Calculated properties

| Crystal | Symmetry | System | Functional | Result |
|---|---|---|---|---|
| GaAlSe3 | Cc | - | HSE06 | calculated band gap Eg 2.51 eV |
| Na3NbSbO2(PO4)3 | Cc, #9 | - | BEEF-vdW | total magnetic moment per atom 0.00 μB/atom |
| SrBiI | P4/nmm, #129 | wavelength: 633, thickness: 10 | PBE, for the best-conducting or the mean polarisation | lowest plasmon energy for the electric field along the most conductive direction or averaged over directions 2.33 eV |
| BeIn2Te4 | I-4, #82 | - | r2SCAN+rVV10 | total magnetic moment per atom 0.00 μB/atom |